- FePtAl$_2$ in Fm$\bar{3}$m: DFT (r2SCAN) iron 3d density of states at the Fermi energy per eV per iron atom 0.78, platinum 5d density of states at the Fermi energy per eV per platinum atom 0.11, aluminum 3p density of states at the Fermi energy per eV per aluminum atom 0.13
- HfZr5Rh6 in C2/m: DFT (r2SCAN) V$_{zz}$ at the Hf nucleus -6.66 ×10²¹ V/m², Hf-site field-gradient asymmetry parameter 0.41, Hf quadrupolar coupling magnitude 543 MHz, highest NQR transition frequency for Hf 114 MHz
- Ba$_2$(C$_2$HO$_4$)$_2$(C$_2$O$_4$)·2H$_2$O in P2$_1$/c: r2SCAN+rVV10 hole mass 14° off the c-axis 4.5 m_e, effective mass of holes at 14° to the bc-plane normal 18 m_e
- Y$_5$RuPd$_4$ in P4/mmm: DFT (r2SCAN) E$_{form}$ -0.80 eV/atom